compound  symmetry  system  method  result
FrSeO2F  P21/m  (010) surface, 16.5 Å film  HSE06  mean nearest-neighbour distance 1.973 Å; slab thickness d between the centres of the outermost atoms 15.74 Å; shortest nearest-neighbor distance 1.619 Å
InNiPdY  -  (110) thin film, ~9 Å thick, outermost In replaced by Tl  PBEsol  mean nearest-neighbour distance 2.692 Å; thickness between the outermost atoms 7.331 Å; nearest-neighbour distance from a substitution site to the rest of the slab 2.743 Å
Ir<sub>2</sub>Y<sub>5</sub>(001)  C2/c  7.1 Å thick  r2SCAN  mean nearest-neighbour distance 2.717 Å; slab thickness d between the centres of the outermost atoms 5.749 Å; shortest nearest-neighbor distance 2.663 Å
Ga<sub>4</sub>Pt<sub>2</sub>RhBa(10-10)  R-3m  3.7 Å thick  r2SCAN  mean nearest-neighbour distance 2.558 Å; slab thickness d between the centres of the outermost atoms 5.730 Å; shortest nearest-neighbor distance 2.318 Å
W<sub>2</sub>Si(010)  Fddd  4.2 Å thick  r2SCAN  mean nearest-neighbour distance 2.497 Å; slab thickness d between the centres of the outermost atoms 2.803 Å; shortest nearest-neighbor distance 2.441 Å
Ag<sub>4</sub>Ti(100)  I4/m  12.8 Å thick  r2SCAN  mean nearest-neighbour distance 2.819 Å; slab thickness d between the centres of the outermost atoms 12.21 Å; shortest nearest-neighbor distance 2.789 Å
ScAsTe  Pnma  (010) surface, 9.7 Å film  r2SCAN  mean nearest-neighbour distance 2.759 Å; slab thickness d between the centres of the outermost atoms 8.095 Å; shortest nearest-neighbor distance 2.496 Å
InAuTi<sub>4</sub>C<sub>2</sub>(11-20)  P-6m2  6.1 Å thick  r2SCAN  mean nearest-neighbour distance 2.242 Å; slab thickness d between the centres of the outermost atoms 4.615 Å; shortest nearest-neighbor distance 1.975 Å
Pd<sub>4</sub>InSb<sub>3</sub>  -  (010) thin film, ca. 11 Å thick, in the ordered crystal's own setting, outermost Sb sites occupied by Bi  PBEsol  mean nearest-neighbour distance 2.678 Å; thickness between the outermost atoms 11.40 Å; nearest-neighbour distance from a substitution site to the rest of the slab 2.692 Å
SnTi<sub>4</sub>PN<sub>2</sub>(11-20)  P-6m2  4.7 Å thick  r2SCAN  mean nearest-neighbour distance 2.157 Å; slab thickness d between the centres of the outermost atoms 3.949 Å; shortest nearest-neighbor distance 1.922 Å
SnGa<sub>8</sub>(100)  I4/mmm  8.7 Å thick  PBEsol  mean nearest-neighbour distance 2.715 Å; slab thickness d between the centres of the outermost atoms 7.067 Å; shortest nearest-neighbor distance 2.649 Å
PtIrW<sub>2</sub>(110)  P4/mmm  7.7 Å thick  r2SCAN  mean nearest-neighbour distance 2.643 Å; slab thickness d between the centres of the outermost atoms 5.705 Å; shortest nearest-neighbor distance 2.610 Å